With r²SCAN+SOC, we obtain for Ca4GeP [P4/mmm] a density of states within about 0.4 eV of the Fermi energy of 0.358 states/eV per atom.

With BEEF-vdW, we obtain for a substitutional Si impurity at the Ga site (Si(Ga)) in Cu6ZnGa [P-6m2] (sublattice concentration 1/6) a density of states within about 0.4 eV of the Fermi energy of 0.289 states/eV per atom.

With r²SCAN+SOC, we obtain for Nb3Se4 [P63/m] a density of states within about 0.4 eV of the Fermi energy of 0.406 states/eV per atom.

Calculations on the neutral Cu self-interstitial (Cu(i)) in Sr2Au3CuGa4 [C222] (cell size N_atoms = 30) with r²SCAN yield a density of states within about 0.4 eV of the Fermi energy of 0.385 states/eV per atom.

Calculations on a substitutional Mo impurity at the vanadium site (Mo(V)) in CaPd3V4O12 [Im-3] (sublattice concentration 1/8) with SCAN+rVV10 yield a density of states within about 0.4 eV of the Fermi energy of 0.365 states/eV per atom, a near-E_F spin polarization of 81.30 %, a cell spin magnetic moment of 9 Bohr magnetons and a maximum spin magnetic moment on a single atom of 1.252 Bohr magnetons.

Calculations on a neutral Se-on-Te antisite (site 2 of 4) in In6GaTe4Se3 [Cm] (42-atom cell) with BLYP yield a density of states within about 0.4 eV of the Fermi energy of 0.401 states/eV per atom.

With r²SCAN, we obtain for a substitutional Ta impurity at the Pt site (Ta(Pt)) (site 1 of 2) in D0c Pt3Al (sublattice concentration 1/24) a density of states within about 0.4 eV of the Fermi energy of 0.441 states/eV per atom.

Calculations on Hf6Fe5Ni [Immm] with GGA-PBEsol yield a density of states within about 0.4 eV of the Fermi energy of 0.686 states/eV per atom, a G_VRH of 69.45 GPa, a VRH-averaged elastic modulus E of 185.0 GPa, a Voigt-Reuss-Hill Poisson ratio ν_VRH of 0.332, a speed of sound (longitudinal, polycrystalline) of 4.601 km/s and a polycrystalline transverse sound velocity of 2.310 km/s.

Calculations on C15 ZrMo2 [Fd-3m] with OFR2 yield a density of states within about 0.4 eV of the Fermi energy of 0.625 states/eV per atom.

Calculations on a neutral Ge-on-Ni antisite defect (Ge(Ni)) in Y2NiGe3 [P6/mmm] (cell size N_atoms = 24) with HISS yield a density of states within about 0.4 eV of the Fermi energy of 0.264 states/eV per atom.

With GGA-PBEsol, we obtain for Ga2Al4N3As3 [P3m1] a density of states within about 0.4 eV of the Fermi energy of 0.113 states/eV per atom.

With r²SCAN, we obtain for Sc5InSb2Te4 [P1] a density of states within about 0.4 eV of the Fermi energy of 0.493 states/eV per atom and a ΔH_mix relative to Sc3SbTe2 (C2/c) and In3SbTe2 (C2/c) of -1.642 meV atom⁻¹.